Simulation summary

Task: estimate the N12 result for FeCoRuGe [No. 160].
Answer: density of states within about 0.4 eV of the Fermi level 0.949 states/eV per atom, spin polarisation near the Fermi level -53.46 % and largest spin moment on one atom 2.718 μB